Simulation summary

An O atom (bonded to 1 In, 2 Ga and 1 Zn; 3.14 Å from the defect) at interstitial H (charge -1; as a hydroxyl; nearest metals Ga at 2.4 Å, Ga at 2.4 Å, In at 2.6 Å, In at 2.7 Å and In at 2.9 Å) in amorphous InGaZnO4 cooled from the melt at 3 K/ps was studied in DFT (r2SCAN) (remark: such values missed their lab check; a learned potential made the glass; metals trap two of the electrons, and in HSE06 such forms are almost never as stable as charge +1), where its C_Q(¹⁷O) equals 3.25 MHz and its quadrupole asymmetry parameter η equals 0.41.